Calculated properties

DFT (PBEsol) run on AlGa2In2P5 [Imm2] finished: H_V (empirical estimate) = 6.304 GPa, v_L (polycrystal) = 5.670 km/s, polycrystalline transverse sound velocity = 3.178 km/s, elastic Debye temperature θ_D = 375.1 K